Simulation summary

| crystal | symmetry | system | functional | remark | result |
|---|---|---|---|---|---|
| cubic indium(III) oxide | - | Hg_In, charge +1, on the In site with 6 O at 2.13 to 2.23 Å, atom: In with 6 O at 2.11 to 2.27 Å, 3.4 Å from the defect | PBEsol ΔSCF on r2SCAN geometries | such values missed their lab check, which had only other elements | core-level In 3d binding-energy shift (relative to the same site in the perfect crystal) 0.41 eV; core-level In 3d binding-energy shift (relative to the mean over In's sites in the perfect crystal) 0.42 eV |
| am-InGaZnO4 | - | In atom (bonded to 5 O; 3.49 Å from the defect) at interstitial H (charge -1; as a hydroxyl; nearest metals Zn at 2.6 Å, Zn at 2.7 Å, In at 2.7 Å, Ga at 3.1 Å and Ga at 3.3 Å) | r2SCAN | such values missed their lab check, which had only other elements; a learned potential made the glass; metals trap two of the electrons, and in HSE06 such forms are almost never as stable as charge +1; includes a lasting rearrangement of the glass | quadrupole coupling C_Q of ¹¹⁵In -229 MHz; field-gradient asymmetry η 0.83 |
| gas-phase dissociation Hguan⁺ → (CH3)2NC(NH)NCH(CH3)2 + iPr⁺ | - | parent molecule: N,N'-diisopropyl-N'',N''-dimethylguanidine | ωB97M-V//ωB97X-D3(BJ) | not checked against measurements | dissociation energy at 0 K 3.43 eV |
| Cu interstitial in a-Ta2O5 | - | EF at midgap | HSE06 on r2SCAN geometries | not checked against measurements; a learned potential made the glass | most stable charge state 2 e |
| theta-tantalum mononitride | - | Cr_Ta | r2SCAN | not checked against measurements | relaxation volume -4.7 Å³; slope of the formation energy with tensile biaxial strain in the (001) plane 132 meV/%; slope of the formation energy with tensile strain under uniaxial stress along [100] 47 meV/% |
| CH on Ir(211) | - | - | RPBE//rev-vdW-DF2 | the same calculation in rev-vdW-DF2 missed its lab check | formation energy (against CH4(g) and H2(g)) 0.81 eV |
| gaseous RhCl3 | - | name: rhodium trichloride | ωB97M-V//ωB97X-D3(BJ) | a ground state's spin is unsure | change in the cation's energy on relaxing from the neutral's geometry -0.03 eV; change in the anion's energy on relaxing from the neutral's geometry -1.07 eV |
| amorphous SiO2 surface bearing 4.1 OH groups per nm² | - | reaction O-H* + Hf(NMe2)4 → O-Hf(NMe2)3* + HNMe2 (Hf(NMe2)4 = tetrakis(dimethylamido)hafnium) at a full inhibitor layer of trimethoxy(phenyl)silane (bound by SiPh(OMe)3 + H* → SiC8H11O2* + CH4O; 2.1 per nm²), cell footprint 1.45 nm² | rev-vdW-DF2//r2SCAN+rVV10 | not checked against measurements; one patch of a glass that a learned potential made; the slab has a lower form | reaction energy (from the separated reactants to the adsorbed products) -0.86 eV; reaction energy (from the separated reactants to the separated products) -0.86 eV |
| bare (101)-oriented anatase TiO2 substrate | - | ordered monolayer of the sulfonic acid C6H6O3S (R-SO3H → RSO3* + H*, R = phenyl, H* on a surface anion), 5.17 molecules/nm², 2 per cell | rev-vdW-DF2 | - | mean number of bonds to the surface 1 per molecule; mean bond length from the molecule's O to the surface's Ti 1.95 Å |
| bond-breaking step that turns adsorbed Ti(NH3)Br4 into adsorbed Ti(NH2)Br4 plus hydrogen adatom on N/Ti-terminated TiN(100) | - | - | RPBE//rev-vdW-DF2 | this method puts whole depositions too far uphill | reaction energy (each species adsorbed separately) 0.80 eV |
| monoclinic hafnia | P21/c, #14 | W_i, charge +1, spin 1/2, about C1 symmetry, nucleus: Hf with 7 O at 2.10 to 2.26 Å and 1 W at 2.84 Å, 2.84 Å from the atom with the most spin | HSE06 | hardly checked against measurements for such a metal; the isotropic part lacks core polarization | isotropic ¹⁷⁷Hf hyperfine coupling a -5.64 MHz; axial ¹⁷⁷Hf hyperfine coupling b (A∥ = a + 2b) -0.39 MHz |
| tetragonal SrCu2Si2 | I4/mmm, #139 | monocrystalline with (001) top facet, current flow along [100], zero surface specularity | r2SCAN + a Boltzmann size-effect model | not checked against measurements; its bulk resistivity comes from a calculation that missed its lab check | thin-film resistivity at 295 K (5 nm thick) 23.9 μΩ cm; thin-film resistivity at 295 K (10 nm thick) 18.2 μΩ cm; thin-film resistivity at 295 K (20 nm thick) 14.9 μΩ cm |
| loss of one O atom from adsorbed MoO2F2 to the Mo(110) surface, leaving MoOF2* and O* | - | - | harmonic transition-state theory on optB88-vdW//rev-vdW-DF2 | the same calculation in rev-vdW-DF2 missed its lab check on barriers; it probably has a faster way to split | log10 of the forward rate constant in s⁻¹ (200 °C) 10.9; log10 of the forward rate constant in s⁻¹ (300 °C) 11.2; log10 of the forward rate constant in s⁻¹ (400 °C) 11.4; log10 of the backward rate constant in s⁻¹ (300 °C, per site at unit coverages) 7.4; log10 of the reaction probability per collision from the gas (300 °C) 0.0 |
| rhombohedral antimony(III) telluride | - | Mg_i, optimal growth conditions for doping, Mg at -1.83 eV on a chemical-potential scale where the pure element is 0 | r2SCAN+rVV10 with HSE06 band edges + a hydrogenic model with r2SCAN's band mass | an unsure finite-size correction; a lower state may be missing; not checked against measurements | formation energy with Fermi level at valence band top (charge +1) 1.23 eV; formation energy with Fermi level at valence band top (charge 0) 1.66 eV |
| slab of AlN(0001) passivated with NH2 on ¾ of its uppermost Al atoms and NH3 on the remaining ¼, after one-for-one replacement of NH2 by Br to a coverage of 3.0 Br/nm² | - | reaction NH2(surface) + 1/2 Br2(g) → Br(surface) + 1/2 N2(g) + H2(g), simulation cell with a 1.00 nm² cross-section parallel to the surface | rev-vdW-DF2//r2SCAN+rVV10 | not checked against measurements; a rebuilt layer, which a real surface needn't reach; the polar slab has an unscreened field | mean reaction energy (from zero up to this coverage) -0.43 eV |
| substitutional N on the O site in amorphous In-Zn-O (In:Zn = 1:2) | - | on a threefold-coordinated O site with Zn neighbors at 1.86, 1.90 and 1.90 Å in the pristine host | HISS | a learned potential made the glass; not checked against measurements, and a related check on crystals missed; one site in one model | reaction energy of filling the O vacancy (negative if favourable) (from ½N2, charge 0 when empty and -1 when filled, Fermi level at the conduction band minimum) 0.80 eV; reaction energy of filling the O vacancy (negative if favourable) (from ½N2, charge +2 when empty and -1 when filled, Fermi level at the conduction band minimum) -0.27 eV |
| cubic ruthenium monosilicide | Pm-3m, #221 | isolated 0.21 nm thick (110) slab, 1 ML thick | PBEsol on rescaled r2SCAN geometries | - | density of states at the Fermi level 1.14 states/(eV atom) |
| gaseous CrI | - | name: chromium monoiodide | PBE0-D3(BJ)//ωB97X-D3(BJ) | not checked against measurements; probably a little low, as the bonds to iodine come out too short | vertical electron affinity 1.25 eV |
| CH2CHCH2* on Ni/Si-terminated NiSi(111) | - | 1.16 nm² of surface per periodic cell | rev-vdW-DF2 | the surface itself rearranges; lies above a mixture of thinner and denser layers in rev-vdW-DF2 | work function (4.3 per nm²) 4.04 eV; mean Bader charge per adsorbate (4.3 per nm²) -1.24 e |
| amorphous In-Ga-Zn oxide (In:Ga:Zn = 3:1:2) | - | H atom (of a hydroxyl; nearest O at 0.977 and 3.05 Å; its O has Ga at 1.89 Å (which has 4 O), In at 2.13 Å (5 O)) at interstitial H (charge -1; as a hydroxyl; nearest metals Ga at 2.4 Å, In at 2.6 Å, In at 2.7 Å, Zn at 3.3 Å and In at 3.6 Å) | HSE06 on r2SCAN geometries | such values missed their lab check, which had only other elements; a learned potential made the glass; it may ionize in a larger cell; metals trap two of the electrons, and in HSE06 such forms are almost never as stable as charge +1 | quadrupole coupling C_Q of ²H 0.267 MHz; field-gradient asymmetry η 0.10 |
| the reaction C2H2* + O* → CHC* + OH* on Co(0001) | - | - | harmonic transition-state theory on optB88-vdW//rev-vdW-DF2 | the same calculation in rev-vdW-DF2 missed its lab check on barriers | log10 of the forward rate constant in s⁻¹ (200 °C, per site at unit coverages) -1.5; log10 of the forward rate constant in s⁻¹ (300 °C, per site at unit coverages) 1.1; log10 of the forward rate constant in s⁻¹ (400 °C, per site at unit coverages) 3.0; log10 of the backward rate constant in s⁻¹ (300 °C, per site at unit coverages) 5.7 |
| unsupported (001) nanosheet comprising 6 cationic layers of orthorhombic Pca21-ZrO2 | - | NH-for-O substitution on both sides, 2 per side per 27 Å² cell, polar c-axis, sides named by the as-cut polarization direction | r2SCAN+rVV10 | not checked against measurements; the film left that phase as it relaxed, and what it became depends on the search; sensitive to the arrangement of H | vacuum level at the polarization's positive face minus that at its negative face 0.00 eV |
| amorphous mixed oxide of indium, gallium and zinc in the atomic proportions 2:1:1 | - | O atom (bonded to 2 Ga and 1 Zn at 1.87 to 2.05 Å), undefected host, quenched structure no. 4 | LAK on r2SCAN geometries | such values missed their lab check; a learned potential made the glass | quadrupole coupling C_Q of ¹⁷O 4.36 MHz |
| Ru(0001) (clean surface) | - | reaction MoF6 → MoF5* + F*, cell footprint 1.01 nm² | r2SCAN+rVV10 | this method missed its lab check on barriers | activation barrier (from the adsorbed state) 0.05 eV; transition-state energy (relative to the separated reactants) -2.28 eV |